Computed values

- reaction SiH3SiH2* → SiH3* + SiH2* on Ni-terminated δ-Ni2Si(100) (axes b < a < c) precovered with 13.4 Si per nm², 1.05 nm² cell: rev-vdW-DF2 (remark: the surface itself rearranges) Si-Si distance in the transition state (breaking bond) 2.76 Å, magnitude of the transition state's imaginary frequency (rigid slab) 166 cm-1, net Bader charge on the adsorbate in the transition state -0.04 e, zero-point correction to the forward barrier -0.05 eV
- subsurface O interstitial in N-terminated ε-TaN(10-11), the most weakly bound atom of an adsorbed layer of 4.8 O atoms/nm² (4 per cell), with the others left on the surface, most stable site up to 2.15 Å deep: RPBE on rescaled rev-vdW-DF2 geometries (remark: the same calculation in rev-vdW-DF2 missed its lab check on pure metals; metastable, as a structure with another adatom moved lies lower) energy relative to O on the surface 1.73 eV
- RuTi [Pm-3m], K on Ti's site: r²SCAN Bader charge of K 0.47 e, magnetic moment of K 0 μB, relaxation volume 8.9 Å³, shortest K-Ru distance 2.77 Å, shortest K-Ti distance 3.09 Å
- shorted ZnO thin-film capacitor (wurtzite structure, (0001) orientation) with WN(0001) electrodes terminated by nitrogen, 8 cation planes thick, NiAs-type WN strained to fit the film, abrupt single-domain model: r2SCAN+rVV10 (remark: not checked against measurements; an electrode reconstructed; a band edge is near the Fermi level in r2SCAN+rVV10, so carriers may spill into the film) out-of-plane electric field in the film (negative if it opposes the polarization) 1.9 MV/cm